{"compound": "intermetallic NbMoPd", "space_group": "P4/nmm", "system": "(001) biaxial strain, ε = -2%", "method": "PBEsol", "frequency of the lowest Γ-point optical mode (negative values denote imaginary frequencies) [cm^-1]": 106.8}